DFT results

The neutral Ni vacancy (VNi) (site 2 of 2) in Ni6InSn (P-6m2, hexagonal) (supercell size: 24 atoms) was studied in AM05, where its DOS within ~0.4 eV of EF equals 1.111 states/eV per atom.
Co at the Ti position (CoTi) (site 5 of 6) in Magnéli phase Ti5O9 (1 out of 10) was studied in HSE06 hybrid DFT, where its total spin moment per cell equals 5 μB and its max. atomic spin moment ms equals 2.669 μB.
Within r2SCAN meta-GGA, neutral Sc on the In site (ScIn) in ScIr2In (Fm-3m, cubic) (32-atom simulation cell, with respect to the elemental phases) is found to have an E_f of -1.6 eV.
AuSn3Sb (001) (P2_1/c, monoclinic) (5.9 Å thick) was studied in HSE06 hybrid DFT (remark: doubtful), where its vacuum work function equals 4.2 eV.